hexagonal BeFe3Sc3Si2 (P-62m, hexagonal)
functional: r2SCAN
magnetic moment: 0.8 μB/atom

cubic CuScSn (F-43m, cubic)
functional: r2SCAN
bulk modulus: 94 GPa

triclinic B3C4Tm4 (P-1, triclinic), (11-1) face
functional: r2SCAN
work function: 3.1 eV

cryolite-type CuF6Na3
functional: HSE06
calculated band gap: 4.3 eV

orthorhombic In4PdSr (Cmcm, orthorhombic)
functional: r2SCAN
formation energy: -0.6 eV/atom

triclinic CoKO2 (P1, triclinic)
functional: r2SCAN
largest atomic moment: 2.63 μB
magnetisation: 0.00 T
lead of parallel spins over the best other order: -242 meV per magnetic atom

rhombohedral InMgPdSb3 (R3m, rhombohedral)
functional: r2SCAN+rVV10
volume: 27 Å³/atom

Ga2SnTe (R3m)
functional: r2SCAN+rVV10
volume: 30 Å³/atom